DFT results

compound & case & functional & remark & result \\
\hline
Ga2O3 (amorphous) & Ga atom (bonded to 4 O at 1.83 to 1.89 Å) (the lower in coupling of 2 such), defect-free, quenched sample 3 & LAK on r²SCAN geometries & such values missed their lab check; a learned potential made the glass & quadrupole coupling C_Q of ⁷¹Ga -15.2 MHz \\
a-InGaZnO (In:Ga:Zn = 2:2:1) & Ga atom (bonded to 4 O; 3.18 Å from the defect) at interstitial H (charge -1; as a hydroxyl; nearest metals Ga at 2.7 Å, Zn at 2.7 Å, In at 2.9 Å, In at 2.9 Å and In at 3.1 Å) & HSE06 on r²SCAN geometries & such values missed their lab check; a learned potential made the glass; metals trap two of the electrons, and in HSE06 such forms are almost never as stable as charge +1 & quadrupole coupling C_Q of ⁷¹Ga -12.7 MHz \\
a-InGaO (In:Ga = 3:1) & Ga atom (bonded to 4 O; 2.49 Å from the defect) at interstitial H (charge +1; as a hydroxyl; nearest metals Ga at 2.4 Å, In at 2.5 Å, Ga at 2.5 Å, In at 2.5 Å and In at 2.6 Å) & DFT-r2SCAN & such values missed their lab check; a learned potential made the glass; the structure isn't a minimum in HSE06; the sign means little, as η is near 1 & quadrupole coupling C_Q of ⁷¹Ga 7.9 MHz; field-gradient asymmetry η 0.97 \\
low-density amorphous InGaZnO4 (5.24 g/cm³) & Ga atom (bonded to 4 O at 1.81 to 1.89 Å) (the higher in coupling of 2 such), defect-free, quenched sample 2 & LAK on r²SCAN geometries & such values missed their lab check; a learned potential made the glass & quadrupole coupling C_Q of ⁷¹Ga 15.6 MHz \\